Calculated properties

amino-functionalized (001) facet of monoclinic-phase HfO₂, carrying 3.8 NH₂ bridges and 3.8 OH bridges per nm², surface Hf atom (bonded to 5 O and N, and to O of the adsorbate; 1.2 Å below the adsorbate-free surface's top heavy atom) beside reacted H2O (split into OH (on Hf) and H (on N)), coverage 0.95 per nm²
functional: PBEsol ΔSCF on r2SCAN+rVV10 geometries
remark: its lab check passed, but had no case like this; the surface is metastable, as it has a lower form; its calibration, in a metal, may not carry over; other products may be lower; less sure for a transition metal in a compound
core-level Hf 4f7/2 binding energy (from the vacuum level of the adsorbate-free surface, calibrated to one measured line): 20.38 eV

W(110)-(2×1)-O surface (0.5 ML, threefold hollow sites), reaction WF6 → WF5* + F* (dissociative adsorption), 1.13 nm² cell
functional: rev-vdW-DF2//r2SCAN+rVV10
remark: r2SCAN+rVV10 missed its lab check on barriers; a structure isn't fully relaxed; the saddle covers only part of the step; the saddle may be that of another motion
activation barrier (from the adsorbed state): 0.29 eV
transition-state energy (relative to the separated reactants): -0.05 eV
reverse barrier: 0.56 eV
overall barrier (largest rise from any state to a later one): 0.29 eV

OH-terminated α-cristobalite SiO₂(101) with 4.9 single Si-OH groups per nm², band of the O-H stretch of OH bonded to Hf and Si (one mode per cell) at the reacting site before the step O-Hf(NEtMe)(OH)2* + H2O → O-Hf(OH)3* + HNEtMe (earlier: Hf(NEtMe)4 binds at O-H and loses NEtMe as HNEtMe, then H2O replaces the grafted group's NEtMe with OH, releasing HNEtMe (twice)), 1.6 nm² cell
functional: rev-vdW-DF2
remark: such values missed their lab check in r2SCAN+rVV10
harmonic wavenumber: 3593 cm-1

H interstitial close to the Si(111)/SiO₂ interface, 0.8 Å into the amorphous SiO2 from interface 2, bonded to 1 O at charge +1, bonded to 1 Si at charge -1, Fermi level at the VBM of Si, against H2 molecules
functional: HSE06
remark: one site in one model; its rebonding leaves an atom further out short of a bond; not checked against measurements
formation energy (charge 0): 1.36 eV

gaseous In(NMe2)2, name: bis(dimethylamido)indium
functional: G0W0@ωB97X-D3(BJ)//ωB97X-D3(BJ)
remark: not checked against measurements
binding energy of occupied level 13 (counted from the highest, with levels of like energy grouped): 15.9 eV
binding energy of occupied level 14 (counted from the highest, with levels of like energy grouped): 19.5 eV
binding energy of occupied level 15 (counted from the highest, with levels of like energy grouped): 22.4 eV
binding energy of occupied level 16 (counted from the highest, with levels of like energy grouped): 22.5 eV
binding energy of occupied level 17 (counted from the highest, with levels of like energy grouped): 23.8 eV
binding energy of occupied level 18 (counted from the highest, with levels of like energy grouped): 27.0 eV

interstitial Ga near the a-Al₂O₃/a-InGa₃Zn₂O₈ interface, 6.7 Å into the amorphous InGa3Zn2O8 from interface 1, bonded to 5 O at charge +3
functional: r2SCAN
remark: one site in one model; shallow levels aren't counted; includes a wider rearrangement of the stack; the defect moves or rebonds away from this site
stable charge across the gap of amorphous InGa3Zn2O8: 3 e

hexagonal titanium diboride (TiB₂) (P6/mmm, #191), La incorporated on the Ti sublattice (LaTi)
functional: optB86b-vdW on r2SCAN geometries
remark: not checked against measurements; may not be converged with the cell's size
solution energy (against bulk La and bulk Ti): 7.11 eV

amorphous oxide of In and Zn in the atomic ratio 1:2, In atom (bonded to 5 O; 3.70 Å from the defect) at interstitial H (charge +1; as a hydroxyl; nearest metals Zn at 2.4 Å, Zn at 2.4 Å, Zn at 2.5 Å, Zn at 2.6 Å and In at 2.8 Å)
functional: r2SCAN
remark: such values missed their lab check, which had only other elements; a learned potential made the glass
quadrupole coupling C_Q of ¹¹⁵In: -201 MHz
field-gradient asymmetry η: 0.82

initially clean Mo(100) surface with N at a coverage of 10.1 × 10¹⁴ cm⁻², recoil ejection of N from the surface, kick along the outward normal to the N atom, which has 5 N-Mo bonds to the surface and is outermost, 0.79 nm² cell at 0 K
functional: r2SCAN molecular dynamics
remark: not checked against measurements
outward kinetic energy left to the N once it has escaped (estimated after a recoil of 7.976 eV): 0.04 eV
outward kinetic energy left to the N once it has escaped (estimated after a recoil of 10.61 eV): 3.00 eV

cubic indium(III) oxide, N incorporated on the O sublattice (NO), net spin 0 μB at charge +1 and 1 μB at charge 0
functional: r2SCAN
remark: one charge is never the lowest (negative U); one vibration describes it poorly; the host also self-traps holes; such barriers missed their lab check, and real ones can be far lower
classical capture barrier from the configuration-coordinate curves (hole capture at charge 0): 0.41 eV

Rh(CH₂CHCH₂)(CO)₂ adsorbed on the Si-terminated (011) surface of MnP-type RhSi (axes b < a < c) with 7.6 I per nm² adsorbed beforehand, 1.58 nm² cell
functional: RPBE//rev-vdW-DF2
remark: a rough estimate, and no saddle; the path's top lies elsewhere
energy to press the molecule through the layer, relative to the gas: 3.12 eV

tetragonal ordered In₀.₅Al₀.₅P (P4̄m2, #115), Gd incorporated on the In sublattice (GdIn), with the pure elements as reservoirs
functional: HSE06
remark: the guest's 4f shell is frozen; not checked against measurements
formation energy with Fermi level in mid gap: -1.03 eV
most stable charge with Fermi level in mid gap: 0.00 e
formation energy with Fermi level at valence band top (charge 0): -1.03 eV

tetragonal TiAlN₂ (I4₁/amd, #141), Be interstitial migration, an ordered alloy
functional: r2SCAN
remark: not checked against measurements
migration barrier (along [001]): 1.49 eV
migration barrier (in all three dimensions): 1.74 eV
solution energy at the highest saddle (against bulk Be): 6.07 eV

amorphous In-Ga oxide (In:Ga = 1:5), Ga atom (bonded to 5 O; 2.72 Å from the defect) at interstitial H (charge -1; as H on metal; nearest metals Ga at 1.5 Å, In at 2.2 Å, Ga at 2.7 Å, Ga at 3.1 Å and Ga at 3.2 Å)
functional: HSE06 on r2SCAN geometries
remark: such values missed their lab check; a learned potential made the glass; usually not the lowest form at this charge
quadrupole coupling C_Q of ⁷¹Ga: 28.9 MHz

anatase titanium dioxide (I4₁/amd, #141), interstitial Hf (Hfᵢ), in the lowest form on its migration path
functional: PBEsol
remark: not checked against measurements
lowest principal value of the elastic dipole (positive if it expands the crystal) (charge +4, Fermi level at the valence band top): 25.2 eV
middle principal value of the elastic dipole (positive if it expands the crystal) (charge +4, Fermi level at the valence band top): 35.1 eV
highest principal value of the elastic dipole (positive if it expands the crystal) (charge +4, Fermi level at the valence band top): 36.7 eV

interstitial O near the SiO₂/4H-SiC interfaces on both polar faces, 4.6 Å into the 4H-SiC from interface 1, the Si face, (0001), of 4H-SiC against SiO2, bonded to 1 C + 1 Si at charge 0, bonded to 3 Si at charge -2
functional: TASK
remark: one site in one model; the same calculation in HSE06 missed its lab check
transition level above valence band of 4H-SiC (0/-2): 2.62 eV

hydroxylated monoclinic ZrO2(-111), with 4.5 bridging OH per nm², ordered monolayer of the silanetriol C10H7F17O3Si (O-H* + R-Si(OH)3 → O-Si(OH)2R* + H2O, R = 1H,1H,2H,2H-perfluorodecyl), 2.25 molecules per nm², 1 per cell
functional: rev-vdW-DF2
remark: this kind of calculation missed its lab check; the silanes aren't cross-linked; protons moved, so the layer isn't quite the equation's product; includes a rearrangement of the surface
monolayer thickness (from the uncoated surface's top atom to the molecules', not counting H): 10.1 Å

amorphous oxide of In and Ga in the atomic ratio 1:2, O atom (bonded to 2 In and 2 Ga at 1.86 to 2.36 Å), defect-free, quenched sample 8
functional: HSE06 on r2SCAN geometries
remark: such values missed their lab check; a learned potential made the glass
quadrupole coupling C_Q of ¹⁷O: -2.73 MHz

rhombohedral dibismuth tritelluride (R-3m), Ir at the Bi position
functional: DD-RSH-CAM
remark: this method missed its lab check
only stable charge: 0.00 e

Sn-doped cubic SrTiO₃ (Pm-3m) with 12.5% of the Ti sites substituted (2.1×10²¹ cm⁻³), periodic array of neutral dopants, at the undoped r2SCAN lattice, no spin-orbit coupling
functional: HSE06 on r2SCAN geometries
remark: this method missed its lab check; forms that distort the whole host were lower
calculated change in the band gap on doping (between the host-like band edges): 0.141 eV

perovskite superlattice with SrTiO₃ and SrSnO₃ layered parallel to the (110) plane, 1 and 1 cation planes in turn, stress-free, space group P21, pseudocubic axes a ≤ b
functional: PBEsol
remark: the same calculation in r2SCAN+rVV10 missed its lab check; omits the quantum motion that keeps real SrTiO3 non-polar
soft-mode frequency along a: 95 cm-1
soft-mode frequency along b: 95 cm-1
soft-mode frequency along c: 141 cm-1
soft-mode share of the ionic permittivity along a: 0.15
soft-mode share of the ionic permittivity along b: 0.10
soft-mode share of the ionic permittivity along c: 0.26

2H-aluminum nitride, S incorporated on the N sublattice adjacent to Li incorporated on the Al sublattice (SN–LiAl), charge +1, spin 1, about Cs symmetry, nucleus: N with 4 Al at 1.88 to 1.90 Å, 2.91 Å from the atom with the most spin, mean of 2 alike
functional: DD-PBE0 on HSE06 geometries
isotropic ¹⁴N hyperfine coupling a: 1.40 MHz
axial ¹⁴N hyperfine coupling b (A∥ = a + 2b): 1.24 MHz
quadrupole coupling eQVzz/h of ¹⁴N: 0.12 MHz
net spin on the atom (in its Voronoi cell): 0.041 electrons

hexagonal gallium nitride, Zn incorporated on the Ga sublattice adjacent to Mn incorporated on the Ga sublattice (ZnGa–MnGa), in its lowest form at each charge
functional: HSE06
remark: not checked against measurements
change in formation energy at a hydrostatic volume change of -1.5% (charge +1, Fermi level at the valence band top): 2 meV
change in formation energy at a hydrostatic volume change of +1.5% (charge +1, Fermi level at the valence band top): -5 meV
change in formation energy at -2% biaxial strain in the (001) plane (charge +1, Fermi level at the valence band top): 52 meV
change in formation energy at +2% biaxial strain in the (001) plane (charge +1, Fermi level at the valence band top): 38 meV
change in formation energy at -1% strain under uniaxial stress along [100] in the most favourable orientation (charge +1, Fermi level at the valence band top): 47 meV
change in formation energy at +1% strain under uniaxial stress along [100] in the most favourable orientation (charge +1, Fermi level at the valence band top): 21 meV

cubic tungsten mononitride (WN) (Pm3̄m, #221), interstitial Re (Reᵢ)
functional: PBEsol on r2SCAN geometries
remark: not checked against measurements; it pushes an atom of W off its site
solution energy (against bulk Re): 1.17 eV